- tetragonal Fe<sub>6</sub>GeSi (P4/mmm): r2SCAN net spin moment 1.3 μ_B/atom
- Mn3CAs (I4/mcm): r2SCAN net spin moment 0.4 μ_B/atom